{"formula": "SrSnSe3", "sg": "Pnma", "case": "at 300 K", "xc": "r²SCAN+rVV10", "phonon thermal conductivity along the a axis [W/mK]": 1.3, "κL along b [W/mK]": 2.7, "lattice thermal conductivity along the c axis [W/mK]": 1.1}
{"formula": "InAl2Sb3", "sg": "Cc", "xc": "r²SCAN+rVV10 and r²SCAN", "vibrational frequency with the highest IR intensity [1/cm]": 311, "maximum IR mode intensity [km/mol]": 309, "sum of infrared (IR) band intensities [km/mol]": 1155, "wavenumber of the highest-lying longitudinal polar phonon [1/cm]": 325}